[SevenNet-0 (machine-learned potential)] monoclinic Hf2TiVO8 [Cm, monoclinic]: lowest ω_opt(Γ) (< 0 if imaginary) = -81.55 cm⁻¹
[DFT (PBE)] TiMoN2 [R-3m]: lowest ω_opt(Γ) (< 0 if imaginary) = 123.2 cm⁻¹
[SevenNet-l3i5 (machine-learned potential)] Al3InP4 [P-43m]: lowest ω_opt(Γ) (< 0 if imaginary) = 100.8 cm⁻¹
[DFT (r2SCAN)] trigonal Co2NiSi6 [P-3m1, trigonal], biaxially strained by -3.6% in the (0001) plane: lowest ω_opt(Γ) (< 0 if imaginary) = 131.2 cm⁻¹